α-cristobalite SiO2(101) slab with single (Q3) silanols at a coverage of 4.9 nm⁻², C atom (in C6H18HfMgN3O; bonded to 3 H and N; one of 6 alike) of the adsorbed product of the step Mg-O-H* + Hf(NMe2)4 → Mg-O-Hf(NMe2)3* + HNMe2 (earlier: MgCp2 binds at O-H and loses Cp as CpH, then H2O replaces the grafted group's Cp with OH, releasing CpH), adsorbed at an areal density of 0.61/nm²
functional: HSE06 ΔSCF on r2SCAN+rVV10 geometries
remark: not checked against measurements; the product may have lower forms
core-level C 1s binding-energy shift (relative to C bonded to 3 H and N in gaseous Hf(NMe2)4, a mean over 8 such atoms): 0.54 eV